DFT results

Crystal & Symmetry & System & Functional & Result \\
\hline
Sr2Ir3O8 & C2/m & - & r²SCAN+rVV10 & elongation of the Wulff shape 1.17; flatness of the equilibrium crystal shape 1.17; surface area fraction of the dominant form on the equilibrium crystal shape 29 %; mean specific surface energy of the Wulff polyhedron 1.18 J/m²; formation energy at a particle size of 5 nm -1.504 eV/atom; sphericity Ψ of the equilibrium particle shape 0.92 \\
Ti2MnRu3Si2 & P-4m2 & (001) surface & r2SCAN & specific surface energy 2.27 J/m² \\
Sr3RhPt2Sn3 & P-62m & (21-31) facet & r2SCAN & specific surface energy 0.86 J/m² \\
Ba4NiPt3Si4 & R3 & - & r2SCAN & net spin moment 0.00 μB/atom \\